1. cubic CaPt4Bi (space group #216): r2SCAN average Ca Bader charge 1.43 e, average Pt Bader charge -0.53 e, average Bi Bader charge 0.70 e
2. triclinic Pd7Au3In (space group #1): r2SCAN volume per atom 16.0 Å³/atom
3. Rb3Hg2Cl2F5 (space group I4/mmm): r2SCAN volume per atom 22.0 Å³/atom
4. tetragonal Pt2MnAl (space group #123): r2SCAN average Pt Bader charge -1.49 e, average Mn Bader charge 0.95 e, average Al Bader charge 2.03 e
5. Y7PdBr12 (space group R-3): r2SCAN+rVV10 average atomic basin volume of yttrium from Bader analysis 16.4 Å³, average atomic basin volume of palladium from Bader analysis 37.4 Å³, average atomic basin volume of bromine from Bader analysis 37.7 Å³
6. monoclinic RbNaRuO3 (space group #15): HSE06 calculated Eg (direct) 2.36 eV, calculated SOC-corrected band gap 2.24 eV
7. monoclinic RuRh2Ge4 (space group #12): r2SCAN calculated band gap Eg 0.00 eV
8. tetragonal CaY2Pd2 (space group #127): r2SCAN unscreened free-carrier plasma energy ħω_p 3.14 eV, smallest principal Drude plasma energy ħω_p 3.07 eV, lowest plasmon energy 10.23 eV, plasmonic FOM (−Re ε/Im ε) at 633 nm 0.41, solar absorptance at zero transmittance 40 %, VLT (10 nm film) 38 %
9. tetragonal LiCmF4 (space group #88): r2SCAN E_hull 18 meV per atom, cohesive energy 5.36 eV/atom, calculated density 7.03 g/cm3, total magnetization 0.00 μB per formula unit, spin-orbit-corrected formation energy per atom -3.867 eV/atom
10. PaMn2Si2C (space group P4/mmm): r2SCAN lightness in the CIE L*a*b* color space 73, CIELAB a* 3, b* value 2, CIELAB chroma C* 3
11. orthorhombic Sc3NiRu2 (space group #65): r2SCAN average atomic basin volume of scandium from Bader analysis 10.2 Å³, average atomic basin volume of nickel from Bader analysis 19.5 Å³, average atomic basin volume of ruthenium from Bader analysis 23.0 Å³
12. hexagonal ScHfPt4In2 (space group #187): r2SCAN average Sc Bader charge 1.72 e, average Hf Bader charge 1.93 e, average Pt Bader charge -1.26 e, average In Bader charge 0.69 e